Simulation summary

IrMg₃Si₃ (C2/m, no. 12); r²SCAN; formation energy -0.36 eV per atom
C₈H₁₃NO₇ (P1̄, no. 2); r²SCAN+rVV10; formation energy -0.61 eV per atom
C₁₀H₂₆IKN₂O₆ (P1̄, no. 2); r²SCAN+rVV10; formation energy -0.50 eV per atom
Zn₃Ag₂Nb (P4/mmm, no. 123); r²SCAN; formation energy -0.06 eV per atom
OsSbTe (P21/c); r²SCAN; formation energy -0.13 eV per atom
RbPbCrF6 (P3); r²SCAN+U; formation energy -2.92 eV per atom
TcMnO₄Cl (C2/m, no. 12); r²SCAN+U; formation energy -1.71 eV per atom
Al₃NiNb₁₂ (Pmmm, no. 47); r²SCAN; formation energy -0.19 eV per atom
NiCo3Se8 (C2/m); r²SCAN+rVV10; formation energy -0.33 eV per atom
Al₄Sc₅ (P6₃/mcm, no. 193); r²SCAN; formation energy -0.40 eV per atom
BiCd₂I (I4̄2d, no. 122); r²SCAN+rVV10; formation energy -0.16 eV per atom
PaY₂Rb₃Te₆ (C2/m, no. 12); r²SCAN+rVV10; formation energy -1.47 eV per atom
Au₅Sr₃ (Cmcm, no. 63); r²SCAN; formation energy -0.80 eV per atom
(NH₄)₂FeF₅·H₂O (Pbcn, no. 60); r²SCAN+U+rVV10; formation energy -1.35 eV per atom
PaCr₂ZnO₈ (F222, no. 22); r²SCAN+U; formation energy -2.33 eV per atom
SnSc₂S (R3̄m, no. 166); r²SCAN; formation energy -1.35 eV per atom
In₂PtCa₈ (C2/m, no. 12); r²SCAN; formation energy -0.47 eV per atom
NH₄Fe(SO₄)₂·2H₂O (P1, no. 1); r²SCAN+U+rVV10; formation energy -1.24 eV per atom
D019 Cd₃Mg (P6₃/mmc, no. 194); r²SCAN; formation energy -0.06 eV per atom; vs experiment: formation enthalpy -20.8 kJ/mol for Cd3Mg (298 K)
Cs2Ag2HfTe4 (C222); r²SCAN+rVV10; formation energy -0.91 eV per atom
NbRb₂Cl₄F₂ (C2/m, no. 12); r²SCAN+rVV10; formation energy -2.46 eV per atom
NpLiNaSe₃ (P2₁/m, no. 11); r²SCAN+rVV10; formation energy -1.51 eV per atom
GaZn₂Hf₂ (Cmmm, no. 65); r²SCAN; formation energy -0.34 eV per atom
ZrInCuSe₂S (Cmcm, no. 63); r²SCAN; formation energy -1.02 eV per atom